{"formula": "T-phase (P42/nmc) ZrO₂ (112) film with 8 layers of metal ions and vacuum on both sides", "case": "indices based on a 3.6 × 3.6 × 5.2 Å unit cell, F substituted for 1 O per 37 Å² on each face, 2 F per O removed", "xc": "one-shot HSE06 on r2SCAN+rVV10 orbitals and geometries", "remark": "not checked against measurements", "energy of the uncleaved crystal above the bulk monoclinic phase (space group P21/c) [meV per cation]": 96.6}
{"formula": "a free-standing (011) film of 16 cation layers cut from polar orthorhombic (Pca21) HfO2", "case": "polar axis c, bare, faces named by its polarization as cut", "xc": "LDA on r2SCAN+rVV10 geometries", "remark": "not checked against measurements", "energy of the uncleaved crystal above the bulk monoclinic phase (space group P21/c) [meV per cation]": 48.6}
{"formula": "T-phase (P42/nmc) Hf₀.₅Zr₀.₅O₂ (100) film with 8 layers of metal ions and vacuum on both sides", "case": "indexed on a 3.6 × 3.6 × 5.2 Å cell, Hf and Zr in alternate planes, in-plane lattice relaxed, with areas as cut, bare", "xc": "HSE06 on r2SCAN+rVV10 geometries", "remark": "not checked against measurements", "energy of the uncleaved crystal above the bulk monoclinic phase (space group P21/c) [meV per cation]": 124.3}